Calculated properties

Cs2AgAuCl6 [I4/mmm] by rSCAN => CBM effective mass 0.32 m_e
Rb₂ZnSnTe₄ [I4̄2m, #121] by GGA-PBEsol => CBM effective mass 0.30 m_e
Na₆AsPS₈ [Pm, #6], +2% uniaxial strain along [001] by r²SCAN (remark: doubtful) => CBM effective mass 1.99 m_e
ordered CoPTe₀.₆₂₅Se₀.₃₇₅ [P1, #1] by r²SCAN (remark: doubtful: the cell isn't fully relaxed) => CBM effective mass 1.31 m_e
K2Mg2SbBi [P4mm] by r²SCAN => CBM effective mass 0.13 m_e
C2H10BN [P21/c] by AK13 (remark: doubtful) => CBM effective mass 2.76 m_e
Ag₂CdGeTe₃Se [Cm, #8] by HSE06 => CBM effective mass 0.08 m_e
CaHfN2O8 [P-3], on the lattice of SrHfN2O8 by HSE06 (remark: doubtful) => CBM effective mass 3.49 m_e
C₁₄H₁₀N₄O₄ [P1̄, #2] by HSE06+D3(BJ) (remark: doubtful) => CBM effective mass 4.52 m_e
Cd₅Mg₂Te₇ [R3m, #160], -2.4% uniaxial strain along [0001], other dimensions held by r²SCAN => CBM effective mass 0.12 m_e
KCuC₂ [P4/mmm, #123] by r²SCAN => CBM effective mass 0.53 m_e
ScInAlN₃ [P3m1, #156], +2.4% uniaxial strain along [0001] by GGA-PBEsol => CBM effective mass 0.25 m_e
KAlTe₂ [P4₂/m, #84], -1.5% biaxial strain in the (001) plane by HSE06 => CBM effective mass 0.69 m_e
Mg2SbAs3 [Cmc21] by mBJ => CBM effective mass 0.47 m_e
BaCaGeS₄ [P2₁/m, #11], -3% uniaxial strain along [100] by GGA-PBEsol => CBM effective mass 0.74 m_e
C₆H₁₄Fe₂N₄O₄Se₂ [P1̄, #2] by LDA+U (remark: doubtful) => CBM effective mass 8.89 m_e